Calculated properties

The reaction O-[C3H9Si]* + MoCp2H2 → O-MoH(C5H5)2* + [C3H9Si]H (MoCp2H2 = bis(cyclopentadienyl)dihydridomolybdenum) at a full inhibitor layer of (dimethylamino)trimethylsilane (bound by SiMe3(NMe2) + H* → SiC3H9* + C2H7N; 2.7 per nm²) on a-Al2O3 with an OH site density of 7.2 sites/nm² (1.11 nm² cell, gas at 10 Pa) was studied in transition-state theory on ωB97M-V//r²SCAN+rVV10 (remark: not checked against measurements; from a constrained structure, not a true saddle; one patch of a glass that a learned potential made; the slab has a lower form; with estimated vibrations), where its Arrhenius activation energy of the reaction from the adsorbed state (250 °C) equals 3.39 eV, its log10 of the rate constant of the reaction from the adsorbed state in s⁻¹ (250 °C) equals -20.4, its log10 of the reverse rate constant in s⁻¹ (250 °C) equals -3.0 and its log10 of the reaction probability per collision (250 °C) equals -31.1.
the gas-phase EI fragmentation ZrOF + e⁻ → [ZrF]⁺ + O + 2e⁻ was studied in CCSD(T)//ωB97X-D3(BJ) (remark: not checked against measurements), where its thermochemical threshold energy at 0 K equals 14.55 eV.